| Compound | System | Functional | Remark | Result |
|---|---|---|---|---|
| H_i defect in amorphous In-Ga oxide, cation ratio In:Ga = 1:2 | q = +1, hydroxyl with O–Ga = 1.85 Å and O–In = 2.20 Å, next O at 1.59 Å from H | DFT-r2SCAN | a learned potential made the glass; this method's wavenumbers just missed their lab check | calculated harmonic O-H stretch frequency 2941 cm⁻¹; O–H bond distance 1.003 Å; Bader charge on H 0.63 e |
| dissociation of adsorbed cyclo[C(C(CH3)2)CHCHC(CH3)CHCH] into cyclo[C(C(CH2)(CH3))CHCHC(CH3)CHCH]* and H* on Ru(10-11) | - | r2SCAN+rVV10//rev-vdW-DF2 | the same calculation in rev-vdW-DF2 missed its lab check | Ea from the adsorbed reactant 0.21 eV |
| OH⁻-mediated Ga–As bond scission in the GaAs model cluster Ga(OH)2(H2O)-AsH2 in water | 3 further explicit waters, etchant at 1 mol/L, an alternative to the lowest path found, hydrolysis | ωB97M-V/SMD//B3LYP-D4 | this method missed its lab check; the metal has fewer neighbors than in many solids, so may react far more easily than its film; the metal may hold too few waters; ωB97M-V's barriers on metals are below measured ones | activation free energy at 25 °C (largest rise from the reactants or any earlier minimum) 117.2 kJ/mol |
| loss of a C atom from COH* to the Si-terminated Mo3Si(110) surface, leaving OH* + C* | - | RPBE//rev-vdW-DF2 | not checked against measurements | ΔE of reaction with adsorbates at infinite separation -0.37 eV |
| amorphous In-Ga-Zn oxide (In:Ga:Zn = 3:1:2) | O atom (neighbours Zn at 1.91 Å (which has 4 O), Zn at 1.96 Å (4 O), In at 2.21 Å (6 O), In at 2.37 Å (6 O)), defect-free, quenched sample 2, 1 eV broadening, energy scale calibrated to ZnO's measured peak | r2SCAN with half a core hole | not checked against measurements; a learned potential made the glass | cross section at the 1st of 3 maxima in the O K-edge NEXAFS spectrum 1.12 Mb; peak absorption cross section at the oxygen K edge (2nd peak out of 3) 1.30 Mb; O K-edge absorption cross section at the 3rd of 3 peaks 0.53 Mb |
| Si2N2O on Si(001) | Si dangling bond (backed by three Si, a centre of the Pb family) near the interface, 0.8 Å into the Si from interface 1, total charge 0, reaction: Si-H + HF → Si-F + H2 | HISS | one path at one site in one model; an end point may not be fully relaxed; not checked against measurements | product-state energy referenced to the isolated neutral passivated defect and gaseous HF -0.15 eV; energy of the separated products relative to the separated reactants -0.74 eV |
| amorphous HfO2 with 6.7 OH per nm² | ZrCl4 adsorbed, 1.19 nm² cell | r2SCAN+rVV10 | includes a surface proton's move; one patch of a glass that a learned potential made | shortest distance from the molecule's Zr to the surface's O 1.94 Å; shortest distance from the molecule's Cl to the surface's Hf 2.62 Å; shortest distance from the molecule's Cl to the surface's H 2.07 Å; Δd_max(Zr–Cl)/d0 upon adsorption 14 %; net Bader charge of the adsorbed molecule -0.19 e |
| stack of amorphous HfO2 on monolayer WSe2 | interface #2 | HISS | one small model of the interface; the same calculation in HSE06 missed its lab check | valence band offset (VBM of monolayer WSe2 less that of amorphous HfO2) 2.80 eV; conduction band offset (CBM of amorphous HfO2 less that of monolayer WSe2) 1.74 eV |
| amorphous SiO2 with a surface OH concentration of 4.1 per nm² | reaction O-SiH2(NEt2)* → O-SiH2(NHEt)* + CH2=CH2 (alkene elimination; following O-H* + SiH2(NEt2)2 → O-SiH2(NEt2)* + HNEt2; the grafted Si is bonded to one O of the surface), surface cell area 1.45 nm² | RPBE//r2SCAN+rVV10 | not checked against measurements; one patch of a glass that a learned potential made | activation energy barrier (Ea) 1.70 eV; energy barrier of the reverse surface reaction, from adsorbed products 1.11 eV |
| the aqueous cleavage of the Ge-O bond of Ge(OH)F2-OGe(OH)3 (a cluster model of GeO2) by HCl | 3 further explicit waters, etchant at 1 mol/L, its parts already together, an alternative to the lowest path found, associative path | r2SCAN-D4/SMD//B3LYP-D4 | this method missed its lab check | activation free energy at 25 °C (largest rise from the reactants or any earlier minimum) 29.8 kJ/mol |
| bare wurtzite ZnO(10-10) surface | - | r2SCAN ΔSCF on r2SCAN+rVV10 geometries | its calibration, in a metal, may not carry over | Zn 2p3/2 core-electron binding energy (CEBE) in the slab interior at ~5 Å depth, referred to vacuum and anchored to one measured line 1026.10 eV |
| hydroxylated α-Al2O3(0001), with 15.3 bridging OH per nm² | O atom (bonded to W) of intact adsorbed WOF4, coverage 0.73 per nm² | r2SCAN on r2SCAN+rVV10 geometries | less sure, as electrons probably drifted into a level that the hole pulls down | Bader charge on O in the core-hole state, including the charge of the hole -0.47 e; gain in QTAIM electron population of the adsorbate due to the core hole (exaggerates the charge transfer) 0.29 |